According to transition-state theory on ωB97M-V//r2SCAN+rVV10, the reaction O-[C3H9Si]* + HfCp(OMe)3 → O-Hf(C5H5)(OMe)2* + [C3H9Si]OMe (HfCp(OMe)3 = (cyclopentadienyl)trimethoxohafnium) at a full inhibitor layer of (dimethylamino)trimethylsilane (bound by SiMe3(NMe2) + H* → SiC3H9* + C2H7N; 2.5 per nm²) on amorphous HfO2 surface with an OH density of 6.7 nm⁻² (1.19 nm² cell, gas at 10 Pa) (remark: not checked against measurements; from a constrained structure, not a true saddle; one patch of a glass that a learned potential made; with estimated vibrations) has a log10[k(250 °C)/s⁻¹] for the adsorbed precursor state reacting of -3.1. According to r2SCAN+rVV10, the reaction [C6H4FN]H* + Ru(EtCp)2 → [C6H4FN]Ru(EtCp)* + EtCpH (Ru(EtCp)2 = bis(ethylcyclopentadienyl)ruthenium) at a full inhibitor layer of FC6H4NH2 (bound by FC6H4NH2 → C6H5NF* + ½ H2; 2.5 per nm²) on Ru(0001) (clean surface) (1.57 nm² cell) (remark: not checked against measurements) has an apparent activation energy relative to the separated reactants of 2.03 eV, an activation energy from the adsorbed state of 2.92 eV, an E(adsorbed products) − E(separated reactants) of 1.47 eV and a ΔE_r for non-interacting reactants going to non-interacting products of 0.67 eV. At the transition-state theory on ωB97M-V//r2SCAN+rVV10 level, methoxo(methyl)bis(methylcyclopentadienyl)hafnium adsorbed on a-Si2N2O with NH2, OH and NH surface densities of 1.7, 3.4 and 3.4 nm⁻² (1.18 nm² cell, gas at 10 Pa) (remark: not checked against measurements; one patch of a glass that a learned potential made; the slab has a lower form) shows a log10 θ_eq of the intact molecule at 250 °C, neglecting reactions of -3.7. According to r2SCAN+rVV10, the reaction [C2H5S]* + Mo(CO)6 → [C2H5S]Mo(CO)5* + CO at a full inhibitor layer of diethyl sulfide (bound by Et2S → C2H5S* + C2H5*; 2.6 per nm²) on Mo(110) (clean surface) (1.54 nm² cell) (remark: not checked against measurements) has an E(adsorbed products) − E(separated reactants) of 0.02 eV and a ΔE_r for non-interacting reactants going to non-interacting products of 1.02 eV. At the optB88-vdW//r2SCAN+rVV10 level, the reaction [CH3O3S]* + Ru(tmm)(CO)3 → [CH3O3S]Ru(tmm)(CO)2* + CO (Ru(tmm)(CO)3 = tricarbonyl(trimethylenemethane)ruthenium) at a full inhibitor layer of methanesulfonic acid (bound by MeSO3H → CH3SO3* + ½ H2; 5.6 per nm²) on clean TiN(100) surface (1.78 nm² cell) (remark: not checked against measurements) shows an apparent activation energy relative to the separated reactants of 1.25 eV, an E(adsorbed products) − E(separated reactants) of 0.96 eV and a ΔE_r for non-interacting reactants going to non-interacting products of 1.16 eV. According to optB88-vdW//r2SCAN+rVV10, the reaction Hf(NMe2)4 → C8H23HfN4* + H* (by C-H scission; Hf(NMe2)4 = tetrakis(dimethylamido)hafnium) at a full inhibitor layer of pinacolborane (bound by HBpin → BC6H12O2* + ½ H2; 2.7 per nm²), less one molecule per cell, on W(110) (clean surface) (1.48 nm² cell) (remark: not checked against measurements; other bonds change too) has an E(adsorbed products) − E(separated reactants) of -1.84 eV. According to optB88-vdW//r2SCAN+rVV10, tricarbonyl(2,3-dimethylbutadiene)ruthenium adsorbed on bare WC(0001), ending in W (0.88 nm² cell) (remark: not checked against measurements) has an adsorption energy for molecular (undissociated) adsorption, negative if favorable of -4.99 eV. According to r2SCAN+rVV10, the reaction Ru(EtCp)2 → Ru(EtCp)* + EtCp* (Ru(EtCp)2 = bis(ethylcyclopentadienyl)ruthenium) at a full inhibitor layer of 1,2-ethanedithiol (bound by ethanedithiol → C2H5S2* + ½ H2; 6.1 per nm²) on Cu(111) (clean surface) (1.48 nm² cell) (remark: not checked against measurements; a surface atom is drawn up, over an unknown barrier; from a constrained structure, not a true saddle) has an apparent activation energy relative to the separated reactants of 2.65 eV and an activation energy from the adsorbed state of 3.39 eV. According to rev-vdW-DF2//r2SCAN+rVV10, H2 adsorbed on disordered RuO2 layer on Ru(0001), with 3.8 OH per nm² (a model of ruthenium's native oxide), carrying the product of O-H* + Mo(NMe2)4 → O-Mo(NMe2)3* + HNMe2 (1.57 nm² cell) (remark: not checked against measurements; its electronic state is in doubt; one patch of a glass that a learned potential made; the precursor's own reaction is doubtful) has an adsorption energy for molecular (undissociated) adsorption, negative if favorable of -0.23 eV. According to transition-state theory on optB88-vdW//r2SCAN+rVV10, tricarbonyl(2,3-dimethylbutadiene)ruthenium adsorbed on dimerized (100) face of Si0.5Ge0.5 (2×1 reconstruction, every dimer atom singly H-terminated) (1.22 nm² cell) (remark: not checked against measurements; one random arrangement of the alloy) has a lg(k_des/s⁻¹), molecular desorption, T = 150 °C of 10.4, a lg(k_des/s⁻¹), molecular desorption, T = 250 °C of 11.9 and a lg(k_des/s⁻¹), molecular desorption, T = 350 °C of 12.8. At the transition-state theory on rev-vdW-DF2//r2SCAN+rVV10 level, the reaction Hf(NMe2)4 → Hf(NMe2)3* + NMe2* (Hf(NMe2)4 = tetrakis(dimethylamido)hafnium) at a full inhibitor layer of aniline (bound by aniline → C6H6N* + ½ H2; 2.0 per nm²), less one molecule per cell, on Co(0001) (clean surface) (1.47 nm² cell, gas at 10 Pa) (remark: not checked against measurements; from a constrained structure, not a true saddle; the top may be a constrained point on the way into the layer; with estimated vibrations) shows a log10[k(250 °C)/s⁻¹] for the adsorbed precursor state reacting of 10.4 and a common logarithm of the rate coefficient for the reverse process (per second) at 250 °C of 8.3. According to transition-state theory on optB88-vdW//r2SCAN+rVV10, H2O adsorbed on a full inhibitor layer of 3-hexyne (bound by hexyne + H* → C6H11*; 2.7 per nm²) on a-MoO3 with 4.1 OH/nm² (Mo native oxide model) (1.46 nm² cell) (remark: r2SCAN+rVV10 missed its lab check on layers' densities and losses; one patch of a glass that a learned potential made) has an E_a(molecular desorption, 250 °C) in the Arrhenius rate law of 0.80 eV, a lg(k_des/s⁻¹), molecular desorption, T = 150 °C of 7.1, a lg(k_des/s⁻¹), molecular desorption, T = 250 °C of 8.9, a lg(k_des/s⁻¹), molecular desorption, T = 350 °C of 10.1 and a lg(k_des/s⁻¹), molecular desorption, T = 450 °C of 11.0. At the HSE06-D3(BJ)//r2SCAN+rVV10 level, the reaction Ru(dmpd)* + H2 → RuH* + Hdmpd on β-Si3N4(0001) with 6.0 OH and 6.0 NH per nm², carrying the product of O-H* + Ru(dmpd)2 → O-Ru(dmpd)* + Hdmpd (1.50 nm² cell) (remark: not checked against measurements; the precursor's own reaction is doubtful; the slab has a lower form) shows an E(adsorbed products) − E(separated reactants) of -0.21 eV, a ΔE_r for non-interacting reactants going to non-interacting products of 2.34 eV, a ΔE_rxn (separated reactants → separated products, surface annealed) of 1.87 eV and an energy of desorption of the volatile product of 2.55 eV. According to transition-state theory on rev-vdW-DF2//r2SCAN+rVV10, the reaction Mo(MeCp)(CO)2(NO) → Mo(MeCp)(CO)(NO)* + CO (Mo(MeCp)(CO)2(NO) = dicarbonyl(methylcyclopentadienyl)(nitrosyl)molybdenum) at a full inhibitor layer of (dimethylamino)trimethylsilane (bound by SiMe3(NMe2) + H* → SiC3H9* + C2H7N; 2.8 per nm²) on amorphous SiO2 surface with an OH density of 4.1 nm⁻² (1.45 nm² cell, gas at 10 Pa) (remark: not checked against measurements; one patch of a glass that a learned potential made; the slab has a lower form; with estimated vibrations) has a log₁₀ of the net reaction rate per surface site (s⁻¹) at 150 °C, side reactions ignored of -28.2, a log₁₀ of the net reaction rate per surface site (s⁻¹) at 250 °C, side reactions ignored of -23.2 and a log₁₀ of the net reaction rate per surface site (s⁻¹) at 350 °C, side reactions ignored of -19.8. According to r2SCAN+rVV10, dicarbonyl(methylcyclopentadienyl)(nitrosyl)molybdenum adsorbed on amorphous WO3 with 4.1 × 10¹⁴ OH/cm² (model of W native oxide) (1.46 nm² cell) (remark: not checked against measurements; one patch of a glass that a learned potential made) has an adsorption energy for molecular (undissociated) adsorption, negative if favorable of -0.87 eV. At the transition-state theory on optB88-vdW//r2SCAN+rVV10 level, the reaction N-H* + Hf(NMe2)4 → N-Hf(NMe2)3* + HNMe2 (Hf(NMe2)4 = tetrakis(dimethylamido)hafnium) at a full inhibitor layer of butanethiol (bound by BuSH + NH2* → C4H9S* + NH3; 3.4 per nm²), less one molecule per cell, on NH2/H-terminated Si(100)-(2×1) (one of each per dimer, all NH2 on the same side of the dimer row) (1.18 nm² cell, gas at 10 Pa) (remark: not checked against measurements; an unconfirmed saddle; with estimated vibrations) shows an Arrhenius activation energy at 250 °C, relative to the adsorbed state of 0.87 eV, a log10[k(250 °C)/s⁻¹] for the adsorbed precursor state reacting of 0.2, a common logarithm of the rate coefficient for the reverse process (per second) at 250 °C of 9.5 and a decadic logarithm of the reaction probability per incident molecule at 250 °C of -8.8.